Computed values

[r2SCAN+SOC] trigonal SrNi2As2 (space group P-3m1, trigonal): mean atomic volume = 19.2 Å^3/atom